Calculated properties

With PBEsol on HSE06 geometries, we obtain for Cd_Al in sapphire (alumina) (charge 0, spin 1/2, about C1 symmetry, nucleus: O with 3 Al at 1.83 to 1.95 Å and 1 Cd at 2.23 Å, 2.67 Å from the atom with the most spin) an isotropic ¹⁷O hyperfine constant A_iso of -5.42 MHz, an anisotropic part b of the ¹⁷O hyperfine interaction (A∥ = a_iso + 2b) of -12.1 MHz, an oxygen-17 quadrupole coupling constant (QCC) of 2.08 MHz and a N↑ − N↓ in the atom's Voronoi cell of 0.074 electrons.

Calculations on an O atom (bonded to 2 In and 1 Zn; 3.99 Å from the defect) at interstitial H (charge -1; as H on metal; nearest metals Zn at 1.6 Å, Zn at 2.4 Å, Zn at 2.4 Å, Zn at 2.7 Å and Zn at 3.2 Å) in amorphous oxide of In and Zn in the atomic ratio 1:3 with LAK on r²SCAN geometries (remark: such values missed their lab check; a learned potential made the glass; usually not the lowest form at this charge; includes a lasting rearrangement of the glass) yield an oxygen-17 quadrupolar coupling C_Q of 4.43 MHz.

Calculations on wurtzite-phase CdS (P6_3mc) with an Cl concentration of 5.5×10²⁰ cm⁻³ (2.78% of the S sites) (neutral dopant repeated periodically, cell clamped at the dopant-free r2SCAN+rVV10 lattice, SO coupling ignored) with TASK on r²SCAN geometries (remark: the same calculation in HSE06 missed its lab check) yield an increase in the optical gap ΔEg,opt (undoped host, rigid bands, equal electron density) of 0.967 eV, a m*_opt (undoped host, rigid bands, same electron concentration) of 0.396 m_e and a rigid-band unscreened plasma energy of the pristine host at equal electron density of 1.39 eV.

Calculations on a C atom (in C3H9Si; bonded to 3 H and Si, and to Ta of the surface; one of 2 alike) of the adsorbed product of the step SiHMe3 → SiMe3* + H* on clean Ta(110) surface (θ = 0.81 nm⁻²) with r²SCAN on r²SCAN+rVV10 geometries (remark: the product may have lower forms) yield a ground-state Bader charge of C of -0.74 e, a Bader charge of C with the core hole (hole charge included) of -1.41 e and an adsorbate Bader electron gain in the core-hole state (overstates charge transfer) of 0.58.

Calculations on a free-standing (010) film of 6 cation layers cut from polar orthorhombic (Pca21) Hf0.5Zr0.5O2 (polar axis c, Hf and Zr in alternate planes, 2×1 cell, bare, doped with 1 Si for Hf per 53 Å² cell, dopants in the middle layers) with one-shot HSE06 on r²SCAN+rVV10 orbitals and geometries (remark: not checked against measurements) yield a reaction energy for Si doping from alpha-cristobalite, expelling monoclinic-phase HfO2 of 1.084 eV per Si.

Calculations on Mo solute substituting for Ir at the 60° dislocation with Burgers vector 1/2⟨110⟩ in iridium [No. 225] (b = 1/2⟨110⟩, line direction ⟨110⟩, slip plane (111), defect spacing of 8.1 Å along the line) with RPBE on PBEsol geometries (remark: the same calculation in r2SCAN missed its lab check in other metals) yield a defect–dislocation interaction energy, with attraction counted as positive of 0.37 eV.

Calculations on the band of the antisymmetric N-C stretch of CH3 bonded to N (mixed with the rock of CH3 bonded to N; the lower in wavenumber of 2 such; one mode per cell) at the reacting site after the step O-SiMe3* + ZrCp(NMe2)3 → O-Zr(C5H5)(NMe2)2* + SiMe3(NMe2) (earlier: SiMe3(NMe2) binds at O-H and loses NMe2 as HNMe2) on α-cristobalite SiO2(101) surface with 4.9 single silanol groups per nm² (cell area 1.6 nm²) with r²SCAN+rVV10 (remark: not checked against measurements; the product may have lower forms) yield an infrared intensity I⊥ (per cell, field perpendicular to the surface plane) of 4.7 km/mol.

With LDA, we obtain for orthorhombic antipolar HfO2 (space group No. 61, Pbca) containing lanthanum on 9.38% and vanadium on 9.38% of its cation sites (cell and ions relaxed to zero stress, single Hf26La3V3O64 SQS cell) (remark: not checked against measurements) a calculated band gap Eg (counting any defect levels) of 1.26 eV.